DFT results

With r2SCAN, we obtain for NiCo2W [#139] a mean interband ε2 from 800 to 2500 nm of 43. Calculations on benitoite-type SnBaSi3O9 with r2SCAN shifted to the HSE06 gap yield an onset of direct absorption at 1 per μm of 6.94 eV, a theoretical onset above band gap of 1.14 eV, an onset of direct absorption at 10 per μm of 7.52 eV, a direct absorption at 589 nm of 0.00 per μm and an efficiency of an ideal solar cell 0.5 μm thick by direct absorption of 0.0 %. Calculations on ZnPtMn [#189] with r2SCAN yield a quadrupole coupling size (Zn) of 14.8 MHz and a highest NQR line (Zn) of 4.09 MHz. Calculations on Al2PtLi [#225] with r2SCAN yield an electrons per atom (filled shells, Pt 5d) of 9.0, a band centre from the Fermi level (filled shells, Pt 5d) of -4.49 eV, an electrons per atom (filled shells, Al 3p) of 2.4 and a band centre from the Fermi level (filled shells, Al 3p) of -3.90 eV. Calculations on AgGe2AsSe6 [C2/c] with r2SCAN+rVV10 yield a mean electron effective mass of 0.74 m_e. With r2SCAN, we obtain for Sr3Pt2Ga4 [C2/m] an interband ε2 (3 eV) of 8.4 and an interband ε2 (5 eV) of 4.6. Calculations on V2Mn2BaO8 [#148] with r2SCAN+U yield an electron mass (in the ab plane) of 4.8 m_e and an electron mass (along c) of 13 m_e. With r2SCAN, we obtain for GaPtFeTi [#216] a nearest neighbours (Fe–Ga) of 2.63 Å, a nearest neighbours (Ti–Fe) of 2.63 Å and a nearest neighbours (Ti–Pt) of 2.63 Å.